MVS run on B2In2TiV3 [P3m1] finished: N(E) within ~0.2 eV of EF = 0.429 states/eV per atom
PET-OMat-S (machine-learned potential) run on TlHBr2 [I4/mcm] finished: lowest zone-centre optic mode frequency (negative when imaginary) = 22.35 cm^-1
PET-OMat-S (machine-learned potential) run on RhCoAl2 [Pm-3m] finished: bulk modulus K = 180 GPa
TPSSh run on CsHgInCl6 [P312] finished: calculated VBM–CBM gap = 3.8 eV